Calculated properties

LaNi2Si (space group R-3m); r2SCAN; nearest neighbours (Ni–Si): 2.35 Å; nearest neighbours (La–Ni): 2.99 Å
SrLa4Te5 (space group I4/mmm); r²SCAN+rVV10; nearest neighbours (La–Te): 3.21 Å; nearest neighbours (Sr–Te): 3.24 Å
Ga23O27N5 (space group P1); r2SCAN; nearest neighbours (Ga–O): 1.81 Å; nearest neighbours (Ga–N): 1.86 Å
CdSb2 (space group I4122); r²SCAN+rVV10; nearest neighbours (Sb–Sb): 2.83 Å; nearest neighbours (Cd–Sb): 2.90 Å
Sr3Ir2In3 (space group C2/m); r2SCAN; nearest neighbours (Ir–Ir): 2.56 Å; nearest neighbours (Ir–In): 2.74 Å; nearest neighbours (Sr–Ir): 2.88 Å; nearest neighbours (Sr–In): 3.33 Å
Hf6NbBi2 (space group P-62m); r2SCAN; nearest neighbours (Hf–Nb): 2.71 Å; nearest neighbours (Hf–Bi): 3.03 Å
NiMn3Cl8 (space group C222); r²SCAN+U; nearest neighbours (Ni–Cl): 2.40 Å; nearest neighbours (Mn–Cl): 2.52 Å
La2ScMg (space group P4mm); r2SCAN; nearest neighbours (Sc–Mg): 3.13 Å; nearest neighbours (La–Mg): 3.49 Å; nearest neighbours (La–Sc): 3.51 Å
Y4Rh4Ge3 (space group C2/c); r2SCAN; nearest neighbours (Rh–Ge): 2.45 Å; nearest neighbours (Y–Rh): 2.86 Å
Ta3Ga2N (space group P4132); r2SCAN; nearest neighbours (Ta–N): 2.18 Å; nearest neighbours (Ga–Ga): 2.59 Å
Ta3PdAl2C (space group Fd-3m); r2SCAN; nearest neighbours (Ta–C): 2.18 Å; nearest neighbours (Pd–Al): 2.55 Å
CuInZrS3 (space group P21/m); r2SCAN; nearest neighbours (Cu–S): 2.30 Å; nearest neighbours (Zr–S): 2.50 Å; nearest neighbours (In–S): 3.16 Å